Formula  System  Functional  Remark  Result
gaseous Ni(CO)(PF3)  name: carbonyl(trifluorophosphine)nickel  PBE0-D3(BJ)//ωB97X-D3(BJ)  not checked against measurements; the double hybrid and the other functionals disagree  vertical ionization energy 7.96 eV; adiabatic ionization energy 7.34 eV; vertical electron affinity 0.55 eV; adiabatic electron affinity 0.81 eV; anion vertical detachment energy 1.12 eV
aqueous cleavage of the Si-Si bond of SiH2(OH)-SiH2CH3 (a cluster model of carbon-doped silicon) by OH⁻  1 M etchant, 3 more waters treated explicitly, associative channel  PBE0-D3(BJ)/SMD//B3LYP-D4  this method missed its lab check; the change with temperature is unreliable  log10 of the Eyring rate per bond in s⁻¹ (80 °C, 1 mol/L of etchant) 2.6